## Zr2Ti2S7Se (space group Cm)
DFT-HSE06 results
calculated smallest valence-to-conduction band gap at the same k-point: 0.647 eV

## Cd6S5Se (space group R3m)
mBJ results
calculated electronic band gap: 2.2 eV

## rhombohedral Co3Ge2 (space group R-3m, no. 166)
DFT-PBEsol results
ΔHf: -0.2 eV atom⁻¹

## hexagonal MoFe7 (space group P-6m2, no. 187)
DFT-r2SCAN results
remark: doubtful: it relaxed to a cell whose proportions differ from the given one's by over 8%
density of states within about 0.2 eV of the Fermi energy: 0.892 states/eV per atom
spin polarisation near the Fermi level: -52.05 %
max. atomic spin moment ms: 3.022 μB